Calculated properties

cubic rubidium vanadium nitride (RbVN2) in No. 227, cell parameters taken from CsVN2 / LDA / average electron effective mass: 0.19 m_e
rhombohedral CrGaB2O6 in No. 148, parallel spins / HSE06 / maximum site-projected spin moment: 2.885 μ_B
Rb2KAg3Sb2 in R-3m, -2% biaxial strain in the (10-10) plane / HSE06 / theoretical lowest direct band-gap energy E_dir: 1.799 eV
monoclinic SrAg2SnS3Se in No. 4 / mBJ / onset of the high-absorption region (α ≥ 10/μm): 2.977 eV / optical reflectance for 589 nm light: 22.07 % / n at 589 nm: 2.768 / k at 589 nm: 0.100 / n at 193 nm: 2.247 / k at 193 nm: 1.672
monoclinic cesium platinum oxide (Cs4PtO4) in No. 12, (001)-plane biaxial strain: -3% / OFR2 / theoretical electronic band gap: 0.00 eV
tetragonal Bi2AsSeCl in No. 119 / TPSS / enthalpy of formation: -0.03 eV atom⁻¹
monoclinic rhodium tin telluride (RhSnTe) in No. 14, 1.5 GPa / optB88-vdW (remark: doubtful: the gap is so narrow that the bands may be crossed or inverted) / theoretical lowest direct band-gap energy E_dir: 0.402 eV
cubic cesium potassium vanadium chloride (Cs2KVCl6) in No. 225 / PBEsol / magnetic moment: 0.20 Bohr magnetons per atom